Y2NiMg (P4/mmm), at the lattice parameters of Y2NiZn / HISS / D(E) averaged from about 0.2 eV below to about 0.2 eV above E_F 0.423 states/eV per atom
CoNi2Ga3 (P4/mmm) / PBEsol / elastic tensor component C33 196.3 GPa / elastic tensor component C44 101.6 GPa / Voigt-Reuss-Hill Poisson ratio ν_VRH 0.372 / longitudinal sound velocity v_l (polycrystalline) 5.274 km/s / transverse sound velocity v_t of the polycrystalline aggregate 2.384 km/s / θ_D from the mean sound velocity 352.3 K
BaZn4Ge2Si (P4/mmm) / HSE03 / D(E) averaged from about 0.2 eV below to about 0.2 eV above E_F 0.165 states/eV per atom
BaAlZn2Ga2 (P-3m1), at the lattice parameters of BaMgZn2Ga2 / r2SCAN / ρλ along the c-axis 28.59 10⁻¹⁶ Ω m²
CoNi2Ga (P4/mmm), -2% strain applied along the [001] axis / OFR2 / average volume per atom 11.1 Å³ per atom
HfPt2 (Cmcm), at the lattice parameters of TaPt2 / HSE06 / computed energy gap 0.00 eV
CdZn3Te2Se2 (Pmm2) / r2SCAN / average volume per atom 27.0 Å³ per atom
IrRhPt10 (I4/mmm), (001)-plane biaxial strain: +1.5% / PBEsol / average volume per atom 15.0 Å³ per atom
CsKGeCl6 (F-43m) / PBEsol (remark: without LO-TO splitting) / highest phonon wavenumber at q = 0 (without LO–TO splitting) 305 cm^-1
Ir2NiAgAl4 (Cmmm) / PBEsol / bulk modulus 180 GPa
Cd2Mg3ZnS6 (P1) / PBEsol / static relative permittivity 7.9
Co4Al4Si3Ge (I4mm) / PBEsol+SOC / computed energy gap 0.00 eV